First-principles data

- TaMoS4 [Cm]: r2SCAN+rVV10 quadrupole coupling size (Mo) 3.47 MHz, highest NQR line (Mo) 1.04 MHz
- C32H28CaO14PbS4 [C2/m]: r2SCAN+rVV10 hole mass (at 7° from [10−1]) 9.2 m_e, hole mass (at 14° from [101]) 38 m_e
- tetragonal NaNdMo₂O₈ [I4̄]: r2SCAN shifted to the HSE06 gap refractive index at 589 nm (across c) 2.13, refractive index at 589 nm (along c) 2.07
- monoclinic Na₆Ge₂S₇ [C2/c]: r²SCAN distance to the next valence band 0.00 eV